| Crystal | System | Functional | Remark | Result |
|---|---|---|---|---|
| surface-fluorinated (-111)-oriented monoclinic HfO2 (fluorine areal density 18.3 nm⁻²) | surface F atom (bonded to Hf, and to Al of the adsorbate; 0.1 Å above the adsorbate-free surface's top heavy atom; one of 2 alike) beside reacted AlMe3 (split into CH3Al (on F) and C2H6 (with no bond to the surface)), coverage 0.76 per nm² | r²SCAN on r²SCAN+rVV10 geometries | the surface is metastable, as it has a lower form; other products may be lower | ground-state QTAIM charge of F -0.81 e; Bader charge on core-ionised F, counting the hole's positive charge -0.02 e; max–min spread in initial-state F 1s chemical shifts among like atoms 0.23 eV |
| Si(111), with one H on each top Si atom | F atom (in ClF, which has no bond to the surface; bonded to Cl) of reacted ClF3 (split into ClF (with no bond to the surface) and 2 × F (on Si)), coverage 0.87 per nm² | r²SCAN on r²SCAN+rVV10 geometries | other products may be lower | ground-state QTAIM charge of F -0.43 e |
| amorphous Al2O3 surface at a coverage of 7.2 F atoms per nm² | F atom (bonded to Mo; F-Mo 1.82 Å; one of 4 alike) of intact adsorbed MoF6, coverage 0.90 per nm² | r²SCAN on r²SCAN+rVV10 geometries | one small patch, and a learned potential made the glass; the surface is metastable, as it has a lower form; at best metastable, as a reacted form is lower | ground-state QTAIM charge of F -0.52 e; max–min spread in initial-state F 1s chemical shifts among like atoms 0.24 eV |
| α-cristobalite SiO2(101) with 4.9 single silanols per nm² | F atom (in F4P; bonded to P; F-P 1.60 Å; one of 2 alike) of reacted PF5 (split into F4HOP (with OH from the slab, with no bond to the surface) and F (on Si)), coverage 0.61 per nm² | r²SCAN on r²SCAN+rVV10 geometries | other products may be lower | ground-state QTAIM charge of F -0.80 e; Bader charge on core-ionised F, counting the hole's positive charge 0.01 e; Bader electrons gained by the adsorbate upon core-hole creation (overestimates the charge transfer) 0.11 |